Simulation summary

W10GeSi5 (#5), substitutional Ga impurity at the Si site (next to 2 Ge and 8 W), 1 in 10
functional: PET-OMAD-S (machine-learned potential)
substitution energy: 0.72 eV

In2GaAlAs4 (#160), substitutional Si impurity at the Al site, 1 in 4
functional: SevenNet-l3i5 (machine-learned potential)
substitution energy: 1.25 eV

Sr2Au3Al4Sb (#115), substitutional Zn impurity at the Au site (4-fold site), 1 in 12
functional: LDA
remark: doubtful: it includes the strain energy of another functional's geometry
substitution energy: 0.84 eV

Pt2Si (#157), substitutional Ta impurity at the Pt site (11-fold site), 1 in 18
functional: r2SCAN
substitution energy: 0.39 eV

ferroelectric LiNbO3 (#161), substitutional B impurity at the Li site, 1 in 8
functional: PBEsol
substitution energy: 2.70 eV

Ru2Al3 (#139), substitutional Cu impurity at the Ru site, 1 in 10
functional: PBEsol
substitution energy: 1.18 eV

Ti2Sn (#194), substitutional Hf impurity at the Ti site (14-fold site), 1 in 24
functional: HSE06
substitution energy: 0.07 eV

Ca4MgIn3 (R-3m), Si substituting for In (14-fold site), 1 in 12
functional: vdW-DF-cx
remark: doubtful: it includes the strain energy of another functional's geometry
substitution energy: 0.28 eV

TaWMoP3 (#187), substitutional Nb impurity at the Ta site (site 1 of 2), 1 in 6
functional: r2SCAN
substitution energy: -0.26 eV

InGa4BAs6 (#115), substitutional Al impurity at the In site, 1 in 4
functional: r2SCAN+rVV10
substitution energy: -0.73 eV

LaYPt2 (#38), substitutional Zr impurity at the La site, 1 in 6
functional: PBEsol
substitution energy: 0.30 eV

TiMoMn4 (F-43m), Ag substituting for Ti, 1 in 4
functional: LDA
remark: doubtful: it includes the strain energy of another functional's geometry
substitution energy: 1.76 eV

Ba2PtPd3Ga4 (#21), substitutional Li impurity at the Ga site (site 2 of 3), 1 in 12
functional: r2SCAN
substitution energy: 0.30 eV

MoP2 (#36), substitutional Ti impurity at the Mo site, 1 in 12
functional: PET-OMat-S (machine-learned potential)
substitution energy: -0.68 eV

SnSe (#87), substitutional Al impurity at the Sn site, 1 in 12
functional: r2SCAN
substitution energy: -0.11 eV

Cu2BiO4 (#15), substitutional Sb impurity at the Bi site, 1 in 4
functional: SCAN+rVV10
remark: doubtful: it includes the strain energy of another functional's geometry
substitution energy: -1.01 eV

Zr6InAl (#123), substitutional Zn impurity at the In site, 1 in 4
functional: r2SCAN
substitution energy: 0.64 eV

Nb5Ir7 (#25), substitutional Ag impurity at the Ir site (site 5 of 5), 1 in 14
functional: PBEsol
substitution energy: 1.61 eV

pyrite-type PbO2, substitutional Se impurity at the O site, 1 in 16
functional: PBEsol
substitution energy: 2.75 eV

AgInTe2 (I-42d), I substituting for Te, 1 in 16
functional: HSE06
remark: doubtful
substitution energy: 0.94 eV

Ca2Pd4SnGe3 (#21), substitutional Al impurity at the Ge site (4-fold site), 1 in 9
functional: PBEsol
substitution energy: -0.47 eV

rhombohedral MoB2, substitutional Br impurity at the B site (site 1 of 2), 1 in 16
functional: r2SCAN+SOC
substitution energy: 6.09 eV

SrAu6Ga4 (#187), substitutional In impurity at the Ga site (9-fold site), 1 in 12
functional: PBEsol
substitution energy: 0.24 eV

sudovikovite (PtSe2), substitutional Be impurity at the Pt site, 1 in 9
functional: r2SCAN+D3(BJ)
substitution energy: 0.76 eV